Computed values

harmonic transition-state theory on r²SCAN+rVV10//rev-vdW-DF2 run on RhH(CO)₄* → RhH(CO)₃* + CO* on Rh(111) precovered with 7.9 O atoms/nm², surface cell area 1.01 nm² (remark: the same calculation in rev-vdW-DF2 missed its lab check on clean surfaces' barriers; a ligand is bound by another atom than usual; the layer rearranges into a higher form than its reference, and a lower one may exist; an adsorbed state may be short-lived; it may split as it lands; the search may have missed a lower arrangement of the layer; no saddle, and the path may rise further; the slab's lower magnetic state isn't used; may be too fast, as any rise to the separated fragments isn't counted) finished: log10 of the forward rate constant in s⁻¹ (200 °C) = 9.4, log10 of the forward rate constant in s⁻¹ (300 °C) = 10.1, log10 of the forward rate constant in s⁻¹ (400 °C) = 10.6
harmonic transition-state theory on RPBE//rev-vdW-DF2 run on reaction Ir(MeCp)(chd)* → Ir(cyclo[C(CH2)CHCHCHCH])(chd)* + H* on Ir(211) precovered with 7.7 NH per nm², 1.82 nm² cell, chd: 1,3-cyclohexadiene (remark: an adsorbate's ring lies on the surface, and has nearly left its metal; may be too fast, as any rise to the separated fragments isn't counted; the reactant is unbound in this method, so this means little) finished: log10 of the forward rate constant in s⁻¹ (200 °C) = 2.2, log10 of the forward rate constant in s⁻¹ (300 °C) = 4.1, log10 of the forward rate constant in s⁻¹ (400 °C) = 5.4
harmonic transition-state theory on RPBE//rev-vdW-DF2 run on CH₃OH* → CH₃* + OH* on Ru(0001) precovered with 11.8 O atoms/nm², surface cell area 1.02 nm² (remark: the barrier may be too high, as the path starts above the reactants' lowest state) finished: log10 of the forward rate constant in s⁻¹ (200 °C) = -11.8, log10 of the forward rate constant in s⁻¹ (300 °C) = -7.4, log10 of the forward rate constant in s⁻¹ (400 °C) = -4.3, log10 of the backward rate constant in s⁻¹ (300 °C, per site at unit coverages) = -2.6, log10 of the reaction probability per collision from the gas (300 °C, if the layer doesn't block it) = -24.7
harmonic transition-state theory on optB88-vdW//rev-vdW-DF2 run on Mo(N(CH₃)₂)4* → Mo(N(CH₃)₂)3* + N(CH₃)₂* step on Al-covered Mo(321) (5.4 Al atoms per nm²), surface cell area 1.67 nm² (remark: the same calculation in rev-vdW-DF2 missed its lab check on clean surfaces' barriers; may be too fast, as any rise to the separated fragments isn't counted) finished: log10 of the forward rate constant in s⁻¹ (200 °C) = 12.4, log10 of the forward rate constant in s⁻¹ (300 °C) = 12.6, log10 of the forward rate constant in s⁻¹ (400 °C) = 12.8, log10 of the reaction probability per collision from the gas (300 °C) = 0.0
harmonic transition-state theory on optB88-vdW//rev-vdW-DF2 run on reaction TiF₄* + SiI₃* → TiF₃* + SiFI₃* on the Si/Ti-terminated Ti₅Si₃(0001) surface (remark: the same calculation in rev-vdW-DF2 missed its lab check on barriers; the program warned about an electronic state) finished: log10 of the forward rate constant in s⁻¹ (200 °C, per site at unit coverages) = -6.4, log10 of the forward rate constant in s⁻¹ (300 °C, per site at unit coverages) = -3.0, log10 of the forward rate constant in s⁻¹ (400 °C, per site at unit coverages) = -0.6, log10 of the backward rate constant in s⁻¹ (300 °C, per site at unit coverages) = 11.0
harmonic transition-state theory on r²SCAN+rVV10//rev-vdW-DF2 run on SiHI₂–H bond-breaking step SiH₂I₂* → SiHI₂* + H* on Si-terminated CoSi₂(111) with 1.8 PF₃ nm⁻² preadsorbed, surface cell area 1.12 nm² (remark: the same calculation in rev-vdW-DF2 missed its lab check on clean surfaces' barriers) finished: log10 of the forward rate constant in s⁻¹ (200 °C) = 8.5, log10 of the forward rate constant in s⁻¹ (300 °C) = 9.2, log10 of the forward rate constant in s⁻¹ (400 °C) = 9.7, log10 of the backward rate constant in s⁻¹ (300 °C, per site at unit coverages) = -2.1
harmonic transition-state theory on r²SCAN+rVV10//rev-vdW-DF2 run on reaction Al(CH3)2(Cp)* → Al(CH3)(Cp)* + CH3* on Al-terminated Ni2Al3(10-11) (remark: the same calculation in rev-vdW-DF2 missed its lab check on barriers; an adsorbate's ring lies on the surface, and has nearly left its metal) finished: log10 of the forward rate constant in s⁻¹ (200 °C) = 8.8, log10 of the forward rate constant in s⁻¹ (300 °C) = 9.8, log10 of the forward rate constant in s⁻¹ (400 °C) = 10.6
harmonic transition-state theory on r²SCAN+rVV10//rev-vdW-DF2 run on the reaction Ru(tmm)(CO)2* → Ru(tmm)(CO)* + CO* on Al/Ru-terminated RuAl(110), tmm: trimethylenemethane (remark: the same calculation in rev-vdW-DF2 missed its lab check on barriers; the slab's lower magnetic state isn't used) finished: log10 of the forward rate constant in s⁻¹ (200 °C) = 9.9, log10 of the forward rate constant in s⁻¹ (300 °C) = 10.5, log10 of the forward rate constant in s⁻¹ (400 °C) = 10.9, log10 of the backward rate constant in s⁻¹ (300 °C, per site at unit coverages) = 8.4